Simulation summary

Compound  Symmetry  Case  Theory  Remark  Result
wurtzite ZnO  P63mc  Ag on Zn's site next to Si on Zn's site, charge +1, C1 symmetry, local vibrational mode: the highest of 5, mainly a stretch of O-Si  DFT (r2SCAN)  -  normalized kinetic energy distribution (KED) weight in the mode for a neighboring O atom 1.63 Å away from the defect's Si 0.55; fraction of the mode's kinetic energy localized on the defect's Si atom 0.41; angle of the mode eigenvector to the crystallographic c axis at the defect's silicon atom 67 degrees
gallium mononitride  -  B–F defect pair (B_{Ga}–F_{i}), charge 0, C1 but nearly Cs symmetry, local vibrational mode: the 5th highest of 7, in a phonon gap  DFT (r2SCAN)  -  KE(N)/KE(mode) for N at 1.62 Å from defect B (higher ratio of 2 such atoms) 0.32; fraction of the mode's kinetic energy on an N atom 1.62 Å from the defect's B (smaller fraction of 2 such atoms) 0.30; fraction of the mode's kinetic energy localized on the defect's B atom 0.18; normalized kinetic energy distribution (KED) weight in the mode for a neighboring N atom 1.63 Å away from the defect's B 0.03
ordered Hf0.5Zr0.5O2  Pc  F–Si defect pair (FO–SiHf), polar orthorhombic phase, Hf and Zr in alternate (001) planes, charge +1, at a 3-fold site of O, C1 symmetry, local vibrational mode: the 2nd highest of 3, mainly a stretch of O-Si  DFT (r2SCAN)  -  normalized kinetic energy distribution (KED) weight in the mode for a neighboring O atom 1.63 Å away from the defect's Si 0.47; fraction of the mode's kinetic energy localized on the defect's Si atom 0.38; normalized kinetic energy distribution (KED) weight in the mode for a neighboring O atom 1.64 Å away from the defect's Si 0.11
diamond-cubic Ge  Fd-3m  N on Ge's site next to N on Ge's site, at the measured lattice, charge 0, D3d symmetry, local vibrational mode: the 2nd highest of 3, shared by the defect's N and N, 2-fold degenerate  DFT (r2SCAN)  the cell may be too small  fractional contribution to the mode's kinetic energy from the defect's other nitrogen atom 0.53; fraction of the mode's kinetic energy on one of the two N atoms of the defect 0.39